Computed values

compound	symmetry	system	functional	remark	defect formation enthalpy ΔH_f [eV]
CdFeCs₂C₆N₆	Fm-3m	v_Cs⁰ center, 32-atom cell, from the pure elements	PET-OMat-S (machine-learned potential)	-	3.03
K₃ClI₂	C2/m	v_I⁰ center, under +2.4% of biaxial strain in the (11-20) plane (on the ordered crystal's own axes), 24-atom cell, from the pure elements	r²SCAN	doubtful: it includes the strain energy of another functional's geometry	4.04
MoWS₃Se	P3m1	v_Mo⁰ center, 24-atom cell, from the pure elements	GGA-PBE	doubtful: it includes the strain energy of another functional's geometry	5.48
MgCaO₄	P2₁/c	Ca_Mg⁰ center, 24-atom cell, from the pure elements	GGA-PBEsol	-	-0.43
willemite-II Si₃N₄	-	v_Si⁰ center, 28-atom cell, N-rich	MACE-MPA-0+D3(BJ) (machine-learned potential)	-	8.60
LaB6	Pm-3m	neutral B vacancy, 28-atom cell, B-rich	MACE-MPA-0 (machine-learned potential)	-	2.64
ZrHfGe₂O₈	C2	Hf_Ge⁰ center (site 1 of 2), 24-atom cell, from the pure elements	PW91	doubtful: it includes the strain energy of another functional's geometry	-5.42
wurtzite AlP	-	v_Al⁰ center, 36-atom cell, Al-rich	SevenNet-l3i5+D3(BJ) (machine-learned potential)	-	3.80